Calculated properties

crystal & symmetry & case & method & remark & result \\
\hline
BaSrZnAs2 & P3m1, No. 156 & - & GGA-PBEsol & doubtful & density of states N(E) averaged over approximately EF ± 0.2 eV 0.172 states/eV per atom \\
sodium germanide & Fd-3m, No. 227 & - & GGA-PBE & doubtful & density of states N(E) averaged over approximately EF ± 0.2 eV 0.354 states/eV per atom \\
HfTiN & Pmn21, No. 31 & ε_[010] = -1.6%, uniaxial & r²SCAN & - & lattice parameter along the a axis 3.145 angstrom; lattice constant b 5.103 angstrom; unit-cell parameter c 5.158 angstrom; theoretical density 9.641 g cm⁻³; average nearest-neighbor distance 2.135 angstrom; minimum first-shell coordination distance d_min of N 2.103 angstrom \\
YIn2GaO6 & P-6m2 & - & GGA-PBE & - & cell volume per atom 13.6 A^3/atom \\
PbSnSSe & Pm & -1% biaxial strain in the (001) plane & B3PW91 & - & calculated direct band gap 1.773 eV \\
Ga3AlSb3As & R3m & - & GGA-PBEsol & - & theoretical density 5.142 g cm⁻³; average nearest-neighbor distance 2.578 angstrom; lattice parameter along the a axis 4.261 angstrom; unit-cell parameter c 41.67 angstrom; mean Sb-site bond distance (CN = 4) 2.632 angstrom \\
Pd4C & Pm-3m, No. 221 & - & PET-OMat-S (machine-learned potential) & - & lowest zone-centre optic mode frequency (negative when imaginary) -117.8 cm-1 \\
CdZnSSe & Cm, No. 8 & under biaxial strain of +1.5% in the (010) plane & GGA-PBE & - & cell volume per atom 25.2 A^3/atom \\